Computed values

When an O atom (bonded to 3 In, 1 Ga and 1 Zn; to 2 In, 1 Ga and 1 Zn without the defect; 3.92 Å from the defect) at interstitial H (charge -1; as a hydroxyl; nearest metals Zn at 2.6 Å, Ga at 2.7 Å, In at 2.7 Å, Zn at 2.8 Å and Ga at 2.8 Å) in a-InGaZnO4 is calculated with HSE06 on r²SCAN geometries (remark: such values missed their lab check; a learned potential made the glass; metals trap two of the electrons, and in HSE06 such forms are almost never as stable as charge +1), the ¹⁷O quadrupole coupling constant (C_Q) is -2.87 MHz.